First-principles data

* InGa3Al2N6 in P3m1, neutral In antisite on the Ga site (In_Ga) (site 2 of 3), supercell of 36 atoms: GGA-PBE mean outward shift of the defect site's first shell of neighbours 0.157 Å, largest shift of a host atom 0.159 Å
* bismuth oxyselenide in I4/mmm, neutral Bi vacancy (V_Bi), supercell of 25 atoms: GGA-PBE mean outward shift of the defect site's first shell of neighbours 0.173 Å, largest shift of a host atom 0.175 Å
* delafossite LaCuO2 in R-3m, neutral O vacancy (V_O), supercell of 32 atoms: GGA-PBEsol mean outward shift of the defect site's first shell of neighbours -0.247 Å, largest shift of a host atom 0.247 Å
* TaSiC2 in P3m1, neutral C vacancy (next to 3 Si and 1 Ta), 36-atom cell: r²SCAN mean outward shift of the defect site's first shell of neighbours -0.156 Å, largest shift of a host atom 0.471 Å
* MoSSe in P3m1, neutral S vacancy (V_S) (site 2 of 4), supercell of 36 atoms: PBE+D3(BJ) mean outward shift of the defect site's first shell of neighbours 0.005 Å, largest shift of a host atom 0.086 Å
* TiTaAlC in P-3m1, neutral Al antisite on the C site (Al_C) (next to 6 Ti), supercell of 32 atoms: GGA-PBEsol mean outward shift of the defect site's first shell of neighbours 0.250 Å, largest shift of a host atom 0.250 Å
* CoCuAl2 in P4/mmm, neutral Cu antisite on the Co site (Cu_Co), supercell of 32 atoms: GGA-PBE mean outward shift of the defect site's first shell of neighbours 0.041 Å, largest shift of a host atom 0.041 Å
* AuAgIn in F-43m, neutral Ag-on-Au antisite, 24-atom cell: GGA-PBEsol mean outward shift of the defect site's first shell of neighbours -0.007 Å, largest shift of a host atom 0.024 Å
* InCu7O4 in C2/m, neutral In antisite on the Cu site (In_Cu) (site 3 of 4), supercell of 24 atoms: GGA-PBE mean outward shift of the defect site's first shell of neighbours 0.509 Å, largest shift of a host atom 0.529 Å
* delta-MoN in P63mc, neutral N vacancy (site 2 of 2), 32-atom cell: r²SCAN mean outward shift of the defect site's first shell of neighbours 0.010 Å, largest shift of a host atom 0.066 Å
* Cd7S5Te2 in R3m, neutral Cd vacancy (V_Cd) (site 2 of 7), supercell of 42 atoms: DFT-LDA mean outward shift of the defect site's first shell of neighbours -0.180 Å, largest shift of a host atom 0.511 Å
* Al5PAs3Sb in P1, neutral Al vacancy (next to 1 As, 1 P and 2 Sb), 30-atom cell: r²SCAN mean outward shift of the defect site's first shell of neighbours -0.223 Å, largest shift of a host atom 0.466 Å